First-principles data

compound  space group  case  method  remark  result
Cl6CsHg2Li  R-3  -  r2SCAN+rVV10  -  V_zz at the Hg nucleus 3.34 ×10²¹ V/m²; Hg-site field-gradient asymmetry parameter 0.00; magnitude of e²qQ/h at the Hg site 31.3 MHz; highest NQR transition frequency for Hg 15.6 MHz
F6TiZn  R-3  Zn(Ti), in the growth that favours it most  r2SCAN with HSE06 band edges  further charges may be stable  formation energy with the Fermi level at midgap 1.38 eV
Ba3LaS6Sc  R-3c  electron transport  r2SCAN+SOC  -  thermopower S with 1e+21 carriers/cm³ at 900 K -127 μV/K
Ba2Fe2O6Sr  I4/mmm  -  r2SCAN+SOC  -  orbital magnetic moment of iron with spins along c 0.019 Bohr magnetons; Fe orbital moment for magnetization along [1 −1 0] 0.020 Bohr magnetons